Ru(0001) (clean surface), tricarbonyl(trimethylenemethane)ruthenium adsorbed on a full inhibitor layer of benzotriazole (bound by benzotriazole → C6H5N3*; 1.9 per nm²), in-plane cell area 1.57 nm², pressure of the gas 10 Pa by transition-state theory on optB88-vdW//r2SCAN+rVV10 (remark: not checked against measurements; with estimated vibrations) => log10 of the equilibrium fractional coverage by the intact molecule, ignoring reactions (250 °C) -6.0
an isolated pair of neutral S and I atoms, lowest electronic state found, spin-unrestricted by scalar-relativistic r2SCAN => expectation value of S² (2 Å apart) 0.76, expectation value of S² (2.2 Å apart) 0.76
a-Si₃N₄ surface bearing 4.3 NH₂ groups and 4.3 NH groups per nm², MoO2Br2 adsorbed, supercell area of 1.16 nm² by r2SCAN+rVV10 (remark: one patch of a glass that a learned potential made; the slab has a lower form) => shortest distance from the molecule's Mo to the surface's N 2.26 Å, shortest distance from the molecule's O to the surface's H 2.25 Å, elongation of the molecule's most stretched Mo-Br bond on adsorption 6 %, net Bader charge of the adsorbed molecule -0.24 e
Mo(110) (clean surface), reaction AlEt3 → AlEt2* + Et* (AlEt3 = triethylaluminium) at a full inhibitor layer of butanethiol (bound by BuSH → C4H9S* + ½ H2; 5.9 per nm²), supercell area of 1.54 nm² by r2SCAN+rVV10 (remark: an unconfirmed saddle; the inhibitors move aside, over an unknown barrier) => Bader charge of the reacting Al atom at the transition state 1.95 e, Bader charge of the reacting C atom at the transition state -0.51 e
ordered AlSb₀.₅As₀.₅ (P4̄m2, #115), Mg interstitial, atomically ordered alloy by r2SCAN+rVV10 with HSE06 band edges (remark: a lower state may be missing; spin-orbit coupling matters here, and is left out) => transition level above valence band (+2/+1) 1.19 eV, transition level below conduction band (+2/+1) 0.14 eV
α-cristobalite SiO2(101) with 4.9 single silanols per nm², surface O atom (bonded to Si, and to Ga of the adsorbate; 0.3 Å below the adsorbate-free surface's top heavy atom) beside the adsorbed product of the step Ga-O-H* + Hf(NMe2)4 → Ga-O-Hf(NMe2)3* + HNMe2 (earlier: GaMe3 binds at O-H and loses Me as CH4, then H2O replaces the grafted group's Me with OH, releasing CH4 (twice)), coverage 0.61 per nm² by r2SCAN+rVV10 (remark: the product may have lower forms) => bond length O-Si 1.60 Å, bond length O-Ga (to the adsorbate) 1.80 Å
W(110) (clean surface), isopropoxodimethylaluminium adsorbed on a full inhibitor layer of bis(dimethylamino)dimethylsilane (bound by SiMe2(NMe2)2 → SiC4H12N* + C2H6N*; 1.3 per nm²), supercell area of 1.48 nm² by transition-state theory on optB88-vdW//r2SCAN+rVV10 (remark: not checked against measurements; with estimated vibrations) => Arrhenius activation energy of molecular desorption (250 °C) 0.58 eV, log10 of the rate constant of molecular desorption in s⁻¹ (150 °C) 10.7, log10 of the rate constant of molecular desorption in s⁻¹ (250 °C) 12.0, log10 of the rate constant of molecular desorption in s⁻¹ (350 °C) 12.9
diffusion of the pair of substitutional S and a vacancy on Si sites in bulk C11b WSi2 by RPBE (remark: not checked against measurements) => migration barrier 1.17 eV
bond cleavage in SiH₂Cl₂* giving SiH₂Cl* + Cl* on Si-terminated C54-TiSi₂(111) after preadsorption of 8.8 Br atoms nm⁻², A = 1.36 nm² by harmonic transition-state theory on optB88-vdW//rev-vdW-DF2 (remark: the same calculation in rev-vdW-DF2 missed its lab check on clean surfaces' barriers; the surface itself rearranges; the layer rearranges into a lower form than its reference; the layer has a lower arrangement that the search missed; counts from the reactant's rearranged layer; the top may be too high, as its layer is in a higher form than the reactant's; the search may have missed a lower arrangement of the layer; may include a further rebuilding of the surface; the layer is metastable; only an estimate, as no saddle converged) => log10 of the forward rate constant in s⁻¹ (200 °C) -20.1, log10 of the forward rate constant in s⁻¹ (300 °C) -14.6, log10 of the forward rate constant in s⁻¹ (400 °C) -10.7
α-Al₂O₃ (R3̄c, #167), complex formed by a Mg substitutional on Al and a C substitutional on O, q = +1, point group C1 by PBEsol at r2SCAN's lattice => mean distance from C to 2 O neighbours (for the defect's C) 1.550 Å, bond length Mg-O (the shortest at the defect) 1.870 Å
wurtzite Al₀.₆₇Sc₀.₃₃N(0001) film sandwiched between two Al(111) electrodes under short-circuit boundary conditions, 8 cation planes thick, ordered alloy with zigzag chains of the rarer cation, fcc Al strained to fit the film, abrupt single-domain model, with 1/3 N removed and 1/3 O added for each outermost cation at its top interface by LDA on r2SCAN+rVV10 geometries (remark: not checked against measurements; an electrode reconstructed; a band edge may be pinned at the Fermi level) => difference between the polarities in the two interfaces' mean electron barrier (polarized up minus down) -0.26 eV
the reaction CF2O* → CFO* + F* on Rh(111) by rev-vdW-DF2 (remark: this method missed its lab check; no saddle was found on the path) => energy of the proposed path's top above the adsorbed reactant 0.12 eV, energy of the proposed path's top relative to the gas-phase reactant -0.45 eV